{"formula": "hydroxylated monoclinic HfO2 (-111) facet with 2.3 terminal OH and 2.3 μ-OH groups per nm²", "case": "F atom (bonded to 3 Hf of the surface) of reacted NF3 (split into FN (on O) and 2 × F (on Hf)), areal coverage of 0.76 per square nanometer", "xc": "r²SCAN+rVV10", "remark": "other products may be lower", "length of the shortest bond from fluorine to surface hafnium [Å]": 2.19, "maximum bond length r_max(F–Hf_surf) [Å]": 2.42, "z − z(top heavy atom of the adsorbate-free surface) [Å]": -1.3}